First-principles data

[r²SCAN] Li₂ZnGeTe₄ (No. 82): total magnetic moment per atom = 0.00 Bohr magnetons per atom
[isotropic Eliashberg theory in PBEsol] Ta3GaB4 (P-6m2): superconducting transition temperature from isotropic Eliashberg theory = 0.4 K